Within OFR2, a neutral Al-on-Ag antisite (AlAg) (site 4 of 4) in Ag2Al [Cm, monoclinic] (supercell size: 36 atoms, chemical potential limit: Al-rich) (remark: doubtful: it includes the strain energy of another functional's geometry) is found to have a ΔE_f of 0.04 eV.